Simulation summary

## Co15Mn2Tm2(10-11) slab (space group R-3m)
RPBE results
NH2 adsorption energy using the revised PBE functional of Hammer, Hansen and Nørskov: -0.83 eV